{"formula": "RuIrPd", "sg": "P3m1, trigonal", "case": "(112̄0) face, film thickness 6.8 Å", "xc": "r2SCAN+SOC", "work function φ [eV]": 4.64}
{"formula": "SrScHfPt₂", "sg": "I4̄m2, tetragonal", "case": "(100) face, film thickness 9.1 Å", "xc": "rev-vdW-DF2", "work function φ [eV]": 3.51}
{"formula": "Ru₂CoNi₂Al₃", "sg": "R3m, rhombohedral", "case": "(112̄0) face, film thickness 4.1 Å", "xc": "BLYP", "work function φ [eV]": 4.12}
{"formula": "Sc₂ZrN₂", "sg": "R3̄m, rhombohedral", "case": "(112̄0) face, film thickness 8.0 Å", "xc": "DFT (r2SCAN)", "work function φ [eV]": 3.08}
{"formula": "Sr3MgIn", "sg": "Cmcm", "case": "(001) surface, 11.5 Å film", "xc": "hybrid DFT (HSE06)", "work function φ [eV]": 2.85}
{"formula": "BaAuGa₂", "sg": "Cmcm, orthorhombic", "case": "(001) face, film thickness 14.4 Å", "xc": "TASK", "work function φ [eV]": 2.67}
{"formula": "Ca₄Mg₅Sc", "sg": "P4/mmm, tetragonal", "case": "(110) face, film thickness 5.4 Å", "xc": "DFT (LDA)", "work function φ [eV]": 2.11}
{"formula": "Zr4TiN5", "sg": "I4/m", "case": "(110) surface, 15.1 Å film", "xc": "DFT (r2SCAN)", "work function φ [eV]": 2.24}
{"formula": "NbS₂", "sg": "R3m, rhombohedral", "case": "free-standing 2D crystal, 1 ML", "xc": "TM", "work function φ [eV]": 5.32}
{"formula": "Sc₃PdAg₂", "sg": "P4/mmm, tetragonal", "case": "(110) face, film thickness 9.4 Å", "xc": "DFT (PBEsol)", "work function φ [eV]": 3.56}
{"formula": "Ti₃GaN", "sg": "P4/mbm, tetragonal", "case": "(100) face, film thickness 11.3 Å", "xc": "DFT (PBEsol)", "work function φ [eV]": 2.79}
{"formula": "BaCoAuP", "sg": "P4/nmm, tetragonal", "case": "(100) face, film thickness 3.8 Å", "xc": "BEEF-vdW", "work function φ [eV]": 4.32}
{"formula": "Ir₇Rh₂", "sg": "P3̄1m, trigonal", "case": "(112̄0) face, film thickness 7.0 Å", "xc": "r2SCAN+D3(BJ)+SOC", "work function φ [eV]": 5.21}
{"formula": "AuAgIn", "sg": "I4mm, tetragonal", "case": "(110) face, film thickness 10.1 Å", "xc": "DFT (LDA)", "work function φ [eV]": 4.80}
{"formula": "Ir", "sg": "P6₃/mmc, hexagonal", "case": "(0001) face, film thickness 4.4 Å", "expt.": "Ir (phase not stated): work function = 5.4 eV (Richardson work function, thermionic emission)", "xc": "hybrid DFT (HSE06)", "work function φ [eV]": 5.53}
{"formula": "Sr₂TcO₄", "case": "slab model of the (001) surface, approximately 13 Å thick, with Pb on the outermost Sr sites", "xc": "DFT (PBEsol)", "work function φ [eV]": 2.71}